First-principles data

When Nb2C (P-3m1) (+2.4% biaxial strain in (0001), no Poisson relaxation) is calculated with PBE, the D(E) averaged from about 0.2 eV below to about 0.2 eV above EF is 0.495 states/eV per atom, the E(ε) − E(0) is 25.67 meV/atom and the avg. in-plane stress (+ = tension) is 11.63 GPa.
When Ta2NbMoC4 (C2/m) (+1.5% biaxial strain in (100), no Poisson relaxation) is calculated with PBEsol, the D(E) averaged from about 0.2 eV below to about 0.2 eV above EF is 0.321 states/eV per atom, the E(ε) − E(0) is 10.53 meV/atom and the avg. in-plane stress (+ = tension) is 11.02 GPa.